Calculated properties

| crystal | case | theory | remark | electron barrier height for polarization directed away from the interface [eV] | electron injection barrier at the electrode to which the polarization points [eV] | p-type Schottky barrier with polarisation pointing away from the interface [eV] | hole barrier height for polarization directed toward the interface [eV] |
|---|---|---|---|---|---|---|---|
| MFM capacitor of tetragonal (P4mm) PbZr0.5Ti0.5O3 (001) with its Ir-terminated IrAl(001) top and bottom electrodes shorted | 17 cation planes thick, ending in PbO, ordered alloy, CsCl-type IrAl strained to fit the film, abrupt single-domain model | RPBE on r2SCAN+rVV10 geometries | the same calculation in HSE06 missed its lab check; the electrode is strained by up to 5.7% | 1.03 | 1.10 | 1.45 | 1.39 |
| orthorhombic (Pca2_1) Hf0.5Zr0.5O2(001) ferroelectric capacitor with O-terminated RuO2(100) electrodes at zero bias | 8 cation planes thick, ordered alloy, rutile RuO2 strained to fit the film, abrupt single-domain model, polarization counted from cubic fluorite, with 1/2 O removed for each outermost cation at its top interface, polarized away from the top interface | r2SCAN+rVV10 | the same calculation in HSE06 missed its lab check; sensitive to spin | 2.17 | 1.80 | 2.42 | 2.79 |
| MFM capacitor of tetragonal (P4mm) PbTiO3 (001) with its Ni-terminated NiAl(001) top and bottom electrodes shorted | film 16 cation planes thick, bottom/top terminal layers TiO2/PbO, CsCl-type NiAl electrodes adopting the film's in-plane lattice parameter, abrupt, single-domain, polarization directed away from the upper interface | r2SCAN+rVV10 | the same calculation in HSE06 missed its lab check; carriers spilled into the film in r2SCAN+rVV10, so barriers and fields reflect a pinned band edge, not the interface | 0.90 | -0.45 | 1.06 | 2.41 |
| shorted metal-ferroelectric-metal structure of Pca2_1 ZrO2(001) with Mo(110) as top and bottom electrodes | d = 8 cation planes, bcc Mo electrodes pseudomorphically strained to the film, abrupt single-domain model, fluorite-referenced polarization (cubic reference), per top-interface outermost cation −1/2 O, +1/2 N, polarization facing the top interface | RPBE on r2SCAN+rVV10 geometries | the same calculation in HSE06 missed its lab check | 1.17 | 0.54 | 2.80 | 3.43 |